## rock-salt SrO in Fm-3m
hybrid DFT (HSE06) results
computed smallest valence-to-conduction band separation at the same k-point: 4.88 eV
expt.: smallest direct gap 5.79 eV (NaCl type, single crystal, 2 K, direct gap at X point)

## Ba2MnO3 in C2/c, no. 15
Meep, on r2SCAN with the gap of HSE06 results
WGP extinction ratio at 365 nm: 1.8 dB
wire-grid transmission for the passed polarisation at 365 nm: 92 %

## 2H-silver gallium oxide
hybrid DFT (HSE06) results
computed smallest valence-to-conduction band separation at the same k-point: 3.42 eV
expt.: AgGaO2 (β, cristobalite structure, Pna21): band gap 2.18 eV

## MnV2TeO7(001) surface in P-1, no. 2
DFT (r2SCAN) results
ionization energy: 4.9 eV

## BaCd(211) surface in Pm-3m, no. 221
DFT (r2SCAN) results
surface energy: 0.5 J m⁻²

## SrRhBi in Pnma
DFT (r2SCAN) results
D_calc: 8.79 g/cc
energy relative to competing phases: 73 meV/atom
cohesive energy (E_coh): 3.77 eV per atom
DOS(E_F): 0.58 per eV per atom

## Li2Cu3(101) surface in P-1, no. 2
DFT (r2SCAN) results
surface energy: 0.9 J m⁻²

## HgCd2Se3 in Cc
perturbation theory (r2SCAN) results
AMSET input high-frequency relative permittivity: 8.3

## YCuTe2(01-13) surface in P3m1, no. 156
r2SCAN+rVV10 results
surface energy: 0.5 J m⁻²

## Cs3NaS2 in P2_1/m, no. 11, temperature: 300
derived from AMSET without the carriers' screening of phonons (r2SCAN's bands fitted to HSE06's, with spin-orbit coupling), and from the phonons' Boltzmann equation (r2SCAN+rVV10) results
peak n-type ZT at 600 K with the lattice thermal conductivity scaled from 300 K: 0.211

## Ca2CeO4 in Pbam, no. 55
DFT (r2SCAN) results
magnetic moment per atom: 0.0 μ_B/atom

## La3AlGe3 in Imm2
DFT (r2SCAN) results
D_calc: 6.10 g/cc
energy relative to competing phases: 35 meV/atom
cohesive energy (E_coh): 4.71 eV per atom
DOS(E_F): 0.46 per eV per atom

## AcNi2Sn2 in Fddd, no. 70
DFT (r2SCAN) results
D_calc: 8.78 g/cc
energy relative to competing phases: 22 meV/atom
cohesive energy (E_coh): 4.38 eV per atom
DOS(E_F): 0.74 per eV per atom

## CaCu4Al8 in I4/mmm, no. 139, start: PBEsol
G0W0 from PBEsol results
electron lifetime at 2 eV (G0W0 on PBEsol): 12.9 fs
inelastic mean free path λ for electrons at 2 eV from one-shot GW with a PBEsol starting point: 9.7 nm
hole lifetime at 2 eV (G0W0 on PBEsol): 14.8 fs
hot-hole inelastic scattering length at 2 eV by G0W0 starting from PBEsol: 8.1 nm
inelastic mean free path λ for electrons at 5 eV from one-shot GW with a PBEsol starting point: 1.3 nm

## Zn3ScMo2O8 in P-1, no. 2
r2SCAN+U results
remark: without LO-TO splitting
ω_max(Γ): 656 cm-1

## CuCdAlS3 in Cm, no. 8
Boltzmann equation in r2SCAN results
fractional contribution of intermode tunnelling to κ_ph at T = 300 K from the phonon Boltzmann equation in r2SCAN: 1.62 %
r2SCAN Boltzmann-transport lattice thermal conductivity anisotropy (highest/lowest direction) at 300 K: 1.43
lowest principal lattice thermal conductivity at 300 K from the phonon Boltzmann equation with r2SCAN force constants: 4.84 W/(m K)
mean relative phonon linewidth at 300 K (BTE, r2SCAN): 3.07 %
avg. lattice thermal conductivity (LTC) at 300 K with the r2SCAN meta-GGA: 5.73 W/(m K)